orthorhombic La1 O6 Ta1 Ti1 [Pna21, No. 33]; DFT (r2SCAN); heat of formation: -3.48 eV atom⁻¹
orthorhombic Ga9 Ir3 Zr2 [Cmcm, No. 63]; DFT (r2SCAN); plasma frequency: 1.47 eV; square root of the mean-square Fermi velocity: 3.09 ×10⁵ m/s; bulk resistivity × electron mean free path: 82.0 ×10⁻¹⁶ Ω m²; ω_p,min: 1.37 eV; largest intraband plasma frequency: 1.60 eV; resistivity scaling figure of merit ρλ for the best axis: 69.3 ×10⁻¹⁶ Ω m²